1. superlattice of alternating (110) layers of perovskite SrTiO₃ and SrHfO₃, 1 and 1 cation planes in turn, stress-free, space group P21, pseudocubic axes a ≤ b: DFT-LDA (remark: not checked against measurements) a-axis lattice constant 3.936 Å, cell parameter along the b axis 3.942 Å, lattice parameter c 4.001 Å, cell volume per formula unit 62.08 Å^3, mean angle subtended at a shared anion by adjacent octahedral cations 160.8 °, maximum deviation from 90° of the angles between lattice vectors 0.1 °